compound, space group, theory, remark, highest Γ-point phonon frequency [cm-1]
Sn4Co2PdNi, Amm2, PET-OMat-S (machine-learned potential), without LO-TO splitting, 219